Computed values

Ir3Ge4 in Pnma was studied in DFT (r2SCAN), where its density ρ equals 12.89 g cm⁻³, its E_compound − E_competing phases equals 54 meV atom⁻¹, its atomization energy per atom equals 5.56 eV/atom and its D(EF) equals 0.12 per eV per atom.